Simulation summary

We ran HSE on a neutral Au vacancy (site 4 of 4) in Au9AgIn2 (space group P4/mmm) (24-atom cell) and found that its average DOS within approximately ±0.4 eV of the Fermi level is 0.263 states/eV per atom.